Simulation summary

| crystal | symmetry | system | functional | remark | result |
|---|---|---|---|---|---|
| monoclinic hafnium dioxide | No. 14 | Al–Al defect pair (Al$_{Hf}$–Al$_{Hf}$), total spin moment of 1 μB in the -1 charge state and 0 μB in the -2 charge state, with a metastable structure in the -2 charge state | hybrid DFT (HSE06) | one charge is never the lowest (negative U) | (-1/-2) level relative to the valence band maximum 1.27 eV; (-1/-2) level's depth below the conduction band minimum 4.45 eV |
| rutile stannic oxide | No. 136 | Zn–Nb defect pair (Zn$_{Sn}$–Nb$_{Sn}$), charge 0, spin 1/2, about Cs symmetry, nucleus: Zn with 5 O at 2.00 to 2.27 Å, part of the defect, 2.27 Å from the atom with the most spin | PBEsol on HSE06 geometries | - | C$_{Q}$(⁶⁷Zn) 16.5 MHz; Voronoi spin population of the atom -0.004 electrons |
| *Si$_{3}$H$_{8}$ decomposition to *SiH$_{3}$SiH$_{2}$ + *SiH$_{3}$ over the Si-terminated (110) facet of Mo$_{3}$Si already covered by 8.9 Cl adatoms per nm² | - | surface cell area 1.35 nm² | rev-vdW-DF2 | not checked against measurements; the layer rearranges into a higher form than its reference, and a lower one may exist | reaction energy with each species adsorbed separately 1.47 eV |
| ordered Hf$_{0.5}$Zr$_{0.5}$O$_{2}$ | No. 7 | N–N defect pair (N$_{O}$–N$_{O}$), polar orthorhombic phase, Hf and Zr in alternate (001) planes, charge +1, spin 1/2, on the O site with 1 Hf and 2 Zr at a mean 2.11 Å and the O site with 1 Hf and 2 Zr at a mean 2.11 Å, about C1 symmetry, nucleus: N with 1 N at 1.36 Å, 2 Zr at 2.19 to 2.20 Å and 2 Hf at 2.34 to 2.90 Å, part of the defect, 1.36 Å from the atom with the most spin | r²SCAN on HSE06 geometries | in a test radical the isotropic part was over 25% off the all-electron value | isotropic part of the nitrogen-14 hyperfine tensor 13.0 MHz; ¹⁴N anisotropic hyperfine constant b (A∥ = a + 2b) 14.8 MHz |
| SiH(NMe2)3 adsorbed on α-cristobalite SiO2(101) with 4.9 F per nm² | - | adsorbed as the whole molecule, 0.61 per square nanometre | ωB97M-V//r²SCAN+rVV10 | not checked against measurements | adsorption energy (negative if bound) -0.66 eV |
| N$_{2}$H$_{4}$* → 2 NH$_{2}$* step on Mo(110) bearing an adlayer of 2.9 (CH$_{3}$)$_{3}$CN/nm² | - | surface cell area 1.75 nm² | harmonic transition-state theory on r²SCAN+rVV10//rev-vdW-DF2 | the same calculation in rev-vdW-DF2 missed its lab check on clean surfaces' barriers | 200 °C forward rate constant, log10(k/s⁻¹) 9.9; 300 °C forward rate constant, log10(k/s⁻¹) 10.5; 400 °C forward rate constant, log10(k/s⁻¹) 10.9; lg(k$_{rev}$/s⁻¹) at 300 °C, site-normalised, unit coverages -16.4 |
| atomic N on MeCp/Ru(0001) (1.9 MeCp per nm²) | - | surface cell area 1.59 nm² | r²SCAN+rVV10//rev-vdW-DF2 | the same calculation in rev-vdW-DF2 missed its lab check on clean surfaces; the clean surface's cell may differ in width | shift in adsorption energy vs. the clean surface (positive if weaker) 0.00 eV |
| bare Si(001) slab with the (2×1) reconstruction | - | band of the antisymmetric deformation of GeH3 bonded to Ge (2 modes per cell) at the reacting site after the step GeH4(g) → GeH3* + H* (at neighbouring atoms of two dimers in one row (bare Si and bare Ge)), cell area 2.4 nm² | rev-vdW-DF2 | not checked against measurements; the product may have lower forms | out-of-plane IR intensity per cell 0.8 km/mol |
| hydrolytic cleavage of the aluminum–nitrogen bond of the AlN model compound Al(OH)$_{2}$(H$_{2}$O)-NH$_{2}$ by H2O in an aqueous medium | - | hydrolyzed in pure water, 3 more waters included explicitly | DLPNO-CCSD(T)/CBS//B3LYP-D4 plus ωB97M-V/SMD solvation | this method missed its lab check; the change with temperature is unreliable; the metal has fewer neighbors than in many solids, so may react far more easily than its film; the metal may hold too few waters; ωB97M-V's barriers on metals are below measured ones | log10 of the per-bond transition state theory rate in s⁻¹ at 80 °C in pure H2O 5.7; log10 of the per-bond transition state theory rate in s⁻¹ at 160 °C in pure H2O 5.6 |
| O/TiN(111) (1 ML in bulk-continuation N sites, 1/3 of the O present as OH) | - | C atom (in C11H24HfN3, which has no bond to the surface; bonded to 3 H and N; one of 6 alike) of reacted HfCp(NMe2)3 (turned into C11H24HfN3 (with H from the slab, with no bond to the surface)), θ = 0.62 nm⁻² | RPBE ΔSCF on r²SCAN+rVV10 geometries | its lab check passed, but had no case like this; an idealized termination; other products may be lower; the hole is probably overscreened in this small cell; a charge-transfer final state, so the main line may lie higher | C 1s core-level binding energy relative to E$_{F}$ (calibrated against one experimental peak) 287.22 eV |
| regular Si–O bond in the interfacial region of SiO$_{2}$ on 4H-SiC(11$\bar{2}$0) | - | 0.2 Å into the 4H-SiC from interface 1, total charge 0, reaction: Si-O + H2 → Si-H + H-O | r²SCAN+rVV10 + transition-state theory with a kT/h prefactor | one path at one site in one model; not checked against measurements | base-10 logarithm of the zero-point-corrected forward rate in s⁻¹ at 125 °C -30.9; base-10 logarithm of the zero-point-corrected forward rate in s⁻¹ at 400 °C -12.7; zero-point-corrected log10 of the reverse reaction rate in s⁻¹ at 125 °C -5.5; zero-point-corrected log10 of the reverse reaction rate in s⁻¹ at 400 °C 2.3 |
| a bilayer of SnSSe (Se-Sn-S from the bottom) on SnSe2 in AbC BaC stacking | - | sites lettered from the bottom, anions in capitals, strained to a common lattice | rev-vdW-DF2 with spin-orbit coupling | not checked against measurements | energy of the valence band top at the Gamma point measured from the vacuum level above -6.324 eV; layer 1 contribution to the VBM (layers counted from the bottom) 87 %; layer 2 contribution to the VBM (layers counted from the bottom) 13 %; E$_{C}$(M) − E$_{vac}$,top -5.866 eV; CBM weight on layer 1 from the bottom 65 %; CBM weight on layer 2 from the bottom 35 % |